Crystal  Case  Theory  Remark  Result
layered hexagonal (held flat) Al0.67Sc0.33N with Zn on 8.33% of the cation sites and Ti on 8.33% of the cation sites  stress-free, one quasi-random Al24Sc16Ti4Zn4N48 cell  HSE06 on r2SCAN+rVV10 geometries  not checked against measurements  valence-band maximum relative to that of the wurtzite phase, aligned at the anions 0.74 eV; ΔCBM vs. wurtzite, anion alignment -0.36 eV
(001)-oriented polar orthorhombic Hf0.5Zr0.5O2 (space group Pca2_1) between short-circuited titanium-terminated TiN(111) electrodes  8 cation planes thick, ordered alloy, rock-salt TiN strained to fit the film, abrupt single-domain model, polarization counted from cubic fluorite, with Y in place of all the outermost cations and 1/2 O removed for each outermost cation at its top interface, at the bottom electrode  r2SCAN+rVV10  this method missed its lab check; includes any change in the interface's bonding  ferroelectric modulation of the electron barrier height (polarisation away from minus towards the electrode) 0.45 eV; effective charge-screening length l_eff 0.047 Å
WF6_ads + H_ads → WF5_ads + HF_ads on the Si-terminated tetragonal WSi2(112) surface pre-covered by 7.2 hydrogen atoms per square nanometre  simulation cell of 1.24 nm² in the surface plane  optB88-vdW//rev-vdW-DF2  the same calculation in rev-vdW-DF2 missed its lab check on clean surfaces' barriers; the layer rearranges into a higher form than its reference, and a lower one may exist; only an estimate, as no saddle converged; the clean surface's value is doubtful; it binds differently on the clean surface  ΔE_a,app (covered − clean), with gas-phase reference states 1.55 eV
self-trapped holes (a peroxide at charge +2) in amorphous In-Ga oxide (In:Ga = 1:5)  on atoms within a few Å of an O site at the top of the valence band, originally bonded to Ga at 1.77 Å, Ga at 1.78 Å, Fermi level at the conduction band minimum, against the perfect film  HISS  a learned potential made the glass; not checked against measurements, and a related check on crystals missed; a single hole may be bound too weakly; one site in one model  defect formation energy E^f[X^q] for q = +1 2.81 eV